Computed values

compound	symmetry	case	functional	remark	calculated bandgap energy [eV]	experiment
Hf4Zr4Ir4Co3Ni	P-43m, no. 215	-	HSE12s	not the ground state	0.00	-
CoCu3Al	I4mm, no. 107	(110) slab, 7.5 Å film	HISS	-	0.00	-
Ti2Mo6Al	C2/m	(001) surface, 9.6 Å film	r2SCAN	-	0.00	-
NbW2S3Te3	Cm, no. 8	2D sheet, 2 layers	HSE06	-	0.00	-
FeAl5	Pmma	(001) surface, 13.9 Å film	HSE06	-	0.00	-
SrPdGe3	Fmm2, no. 42	-	TPSS	-	0.00	SrPdGe3 (BaNiSn3 type, I4mm): band gap = 0 eV (a metal, no gap)
Al5PAsSb3	Imm2, no. 44	(100) slab, 8.4 Å film	r2SCAN+D3(BJ)	-	0.92	-
Mg3Si2	-	film, in (100) orientation,, about 8 Å thick, with In for the outermost Mg	HSE06	-	0.00	-
Nb4InB2P	P-6m2, no. 187	(11-20) slab, 4.9 Å film	SG4	-	0.00	-
PtNi2CuAl4	P4mm, no. 99	(110) slab, 4.1 Å film	HSE06	-	0.00	-
TiIr	Cmcm, no. 63	(010) slab, 8.2 Å film	HSE06	-	0.00	bulk TiIr (phase not stated): band gap = 0 eV (a metal, no gap)
RuRh2Pt6	C2/m, no. 12	(010) slab, 3.9 Å film	r2SCAN+SOC	-	0.00	-